HfZrSi (space group Ima2); DFT (r2SCAN); minimum optical phonon frequency ω_min at the Γ point (imaginary modes negative): 110.8 1/cm
Ga3V2Ti (space group Cmmm); DFT (r2SCAN); a: 3.792 Å; cell parameter along the b axis: 11.30 Å; c lattice constant: 3.993 Å; mass density: 6.966 g cm⁻³; mean nearest-neighbor separation: 2.643 Å; minimum first-shell coordination distance d_min of Ga: 2.651 Å
SnTi2PbO6 (space group Amm2); DFT-PBEsol; orientationally averaged effective hole mass (harmonic average): 0.525 m₀; arithmetic mean of the Voigt and Reuss shear moduli: 40.53 GPa; VRH Young's modulus: 102.2 GPa; Poisson's ratio from the Hill-averaged bulk and shear moduli: 0.261; aggregate compressional wave velocity V_P: 4.365 km/s
PdBa2Se (space group R-3m); vdW-DF2; heat of formation: -1.63 eV per atom
BaSI (space group Immm); DFT (r2SCAN); average volume per atom: 39.8 A^3/atom
VGeBi (space group I4mm); DFT (r2SCAN); minimum optical phonon frequency ω_min at the Γ point (imaginary modes negative): 60.05 1/cm
AlZn3 (space group C2/m); HISS; minimum optical phonon frequency ω_min at the Γ point (imaginary modes negative): 80.85 1/cm
RbAgSe (space group P63/mmc); SCAN; computed minimum vertical band gap: 0.451 eV